First-principles data

| formula | symmetry | case | method | remark | result |
|---|---|---|---|---|---|
| silver hexafluorotitanate | #136 | Al_Ti, in the growth environment that most promotes this defect | r2SCAN with HSE06 band edges | further charges may be stable | formation energy with Fermi level at valence band top (charge 0) 0.21 eV; formation energy with Fermi level at valence band top (charge -1) 1.95 eV |
| Y2VO4(PO4) | I-4m2 | - | r2SCAN | - | rms displacement along one axis at 0 K (Y) 0.035 Å; rms displacement along one axis at 0 K (V) 0.036 Å; rms displacement along one axis at 0 K (P) 0.039 Å; rms displacement along one axis at 0 K (O) 0.058 Å |
| silver aluminum sulfide (AgAl5S8) | #216 | - | r2SCAN | signs depend on the cell's orientation | Pockels coefficient (r41) -0.22 pm/V |
| I-42d CuAlSe2 (110) grown on Fd-3m Si (110) | - | - | r2SCAN+rVV10 | - | interface dipole -0.32 eV |
| indium selenide (In2Se5) | #9 | - | HSE06 + spin-orbit coupling | - | undoped conductivity over relaxation time (best conducting, 900 K) 8.3e-05 ×10¹⁸ per Ω m s; undoped conductivity over relaxation time (second, 900 K) 5e-05 ×10¹⁸ per Ω m s; undoped conductivity over relaxation time (third, 900 K) 4e-05 ×10¹⁸ per Ω m s |
| intermetallic SrCaAu2Al2 | #164 | - | r2SCAN | - | field gradient Vzz (Au) 29.5 ×10²¹ V/m²; field gradient's asymmetry (Au) 0.00; quadrupole coupling size (Au) 390 MHz; highest NQR line (Au) 195 MHz |
| CuGaTeSe | R3m | - | r2SCAN+rVV10 | - | rms displacement at 298 K (Cu, c) 0.132 Å; rms displacement at 298 K (Cu, perpendicular to c) 0.125 Å; rms displacement at 298 K (Ga, c) 0.108 Å; rms displacement at 298 K (Ga, perpendicular to c) 0.116 Å; rms displacement at 298 K (Te, c) 0.105 Å; rms displacement at 298 K (Te, perpendicular to c) 0.111 Å |
| rubidium sodium rhenium oxide (Rb2Na3ReO6) | #12 | F_O, 4i site at (0.3, 0, 0.67), under the growth conditions most favorable for the defect | r2SCAN with HSE06 band edges | further charges may be stable | formation energy with Fermi level in mid gap -0.35 eV |
| W3Te2Se4 | P-6m2 | F on Se's site, site 2g at 0 0 0.41 | HSE06 | - | transition level above valence band (+1/0) 0.06 eV; transition level below conduction band (+1/0) 1.03 eV |
| scandium gold silicide (ScAuSi) | #62 | Au-197 Mossbauer data | r2SCAN | - | quadrupole splitting (Au) -1.48 mm/s; field gradient Vzz (Au) -13.3 ×10²¹ V/m²; field gradient's asymmetry (Au) 0.54 |
| Ba3Si4P6 | #11 | - | r2SCAN + spin-orbit coupling | The undoped crystal's own electrons and holes change the coefficient by 10 μV/K or more up to 10¹⁹ per cm³ at 900 K, and the second set's often at heavier doping and lower temperature too. Those values hang on the gap, and on giving electrons and holes the same relaxation time. r2SCAN usually makes a gap too narrow. HSE06 gives these bands a gap of 1.08 eV | undoped Seebeck coefficient (best conducting, 300 K) -831 μV/K; undoped Seebeck coefficient (second, 300 K) 522 μV/K |
| tungsten disulfide | #187 | - | r2SCAN + spin-orbit coupling | The undoped crystal's own electrons and holes change the coefficient by 10 μV/K or more up to 10¹⁸ per cm³ at 900 K, and the second set's often at heavier doping and lower temperature too. Those values hang on the gap, and on giving electrons and holes the same relaxation time. r2SCAN usually makes a gap too narrow. HSE06 gives these bands a gap of 1.59 eV | undoped Seebeck coefficient (a, 600 K) -169 μV/K; undoped Seebeck coefficient (c, 600 K) -267 μV/K; undoped Seebeck coefficient (c, 900 K) -161 μV/K |